First-principles data

transition-state theory on rev-vdW-DF2//r2SCAN+rVV10 (no better than guessing on published processes) predicts that the initial uptake of bis(ethylbenzene)molybdenum after the inhibitor (dimethylamino)trimethylsilane (100 Pa; a full layer wherever it stays) on clean Mo(110) vs. a-Si3N4, σ(NH2) = 4.3 nm⁻², σ(NH) = 4.3 nm⁻² (precursor partial pressure 10 Pa) (remark: this method missed its lab check on sticking probabilities; first steps on ideal surfaces, not a film's selectivity; one patch of a glass that a learned potential made; the slab has a lower form; this approach missed its lab check on selectivity; uptake on Mo(110) is rough; uptake on Si3N4 is rough) has a log10 of the uptake rate on Mo(110) over that on Si3N4 (150 °C) of 7.7, a log10 of the uptake rate on Mo(110) over that on Si3N4 (250 °C) of 6.3 and a log10 of the uptake rate on Mo(110) over that on Si3N4 (350 °C) of 5.5.

DFT-HSE06 predicts that interstitial O in amorphous In-Ga-Zn oxide (In:Ga:Zn = 1:4:1) (mean over sites, Fermi level at the conduction band minimum, against ½O2) (remark: a learned potential made the glass; not checked against measurements, and a related check on crystals missed) has a formation energy (charge 0) of 0.91 eV and a formation energy (charge -2) of -1.69 eV.